PBE run on LiBaNbS4 (I-4) finished: density = 3.15 g/cm³, cohesive energy = 4.64 eV/atom
r2SCAN+rVV10 run on CuICl (Cm) finished: density = 4.73 g/cm³, energy above competing phases = 32 meV/atom, cohesive energy = 2.75 eV/atom
r2SCAN run on Nb5Ge3C (P6_3/mcm) finished: density = 8.37 g/cm³, energy above competing phases = -10 meV/atom, cohesive energy = 6.32 eV/atom, states at Fermi level = 0.39 per eV per atom
r2SCAN run on Li3NiGa2 (P-3m1) finished: density = 4.57 g/cm³, cohesive energy = 2.84 eV/atom, states at Fermi level = 0.31 per eV per atom
r2SCAN run on MoNi (Pmma) finished: density = 9.97 g/cm³, energy above competing phases = 51 meV/atom, cohesive energy = 5.13 eV/atom, states at Fermi level = 0.80 per eV per atom
rev-vdW-DF2 run on HgTaS3 (Cmcm) finished: density = 7.78 g/cm³, states at Fermi level = 0.387 per eV per atom
r2SCAN+U run on CsCrO3Cl (R3m), NSP calculation finished: density = 2.70 g/cm³
r2SCAN run on CeOsGa (P4/nmm), no spin finished: density = 10.89 g/cm³, cohesive energy = 5.40 eV/atom, states at Fermi level = 0.756 per eV per atom
r2SCAN run on Pd2AuBi (Fm-3m) finished: density = 14.10 g/cm³, energy above competing phases = 24 meV/atom, cohesive energy = 3.67 eV/atom, states at Fermi level = 0.33 per eV per atom
r2SCAN run on AgNiF3 (I4/mcm) finished: density = 6.19 g/cm³, energy above competing phases = -9 meV/atom, cohesive energy = 3.87 eV/atom
r2SCAN run on Li2CoBe2 (I4/mmm) finished: density = 2.65 g/cm³, energy above competing phases = 98 meV/atom, cohesive energy = 3.13 eV/atom, states at Fermi level = 0.24 per eV per atom
r2SCAN run on wurtzite LiCl finished: density = 1.72 g/cm³, energy above competing phases = -2016 meV/atom, cohesive energy = 3.51 eV/atom [measured: LiCl (NaCl type, Fm-3m): cohesive energy = 3.58 eV per atom; LiCl (cubic, Fm-3m): density = 2.07 g/cm³ (298 K)]